Computed values

amorphous SiO2 with 4.1 OH per nm², bis(ethylcyclopentadienyl)ruthenium adsorbed on a full inhibitor layer of hexamethyldisilazane (bound by SiMe3(NHSiMe3) + H* → SiC3H9* + SiC3H11N; 2.8 per nm²), 1.45 nm² cell | r2SCAN+rVV10 (remark: one patch of a glass that a learned potential made; the slab has a lower form) | shortest distance from the molecule's H to the surface's O: 2.44 Å | height of the precursor's Ru above the undisturbed layer's top heavy atom: 1.5 Å | net Bader charge of the adsorbed molecule: 0.00 e